{"formula": "Au1 Cu1 Rh2 Sc4 (10-10) surface", "sg": "No. 166", "case": "5.3 Å slab", "xc": "DFT-PBEsol", "surface formation energy [J m⁻²]": 1.59}
{"formula": "Al1 In2 N3", "sg": "No. 186", "case": "Ga on the Al site (GaAl), 1/8 substitution", "xc": "DFT-PBEsol", "substitution energy E_sub [eV]": 1.55}